First-principles data

1. RhAgRb2H6 (space group No. 164), -1.5% biaxial strain in the (0001) plane: DFT (LDA) volume 15 Å³/atom
2. Pt2B (space group No. 58): DFT-r2SCAN density of states within about 0.4 eV of the Fermi level 0.272 states/eV per atom, highest zone-centre vibration of the computed cell 632.9 cm⁻¹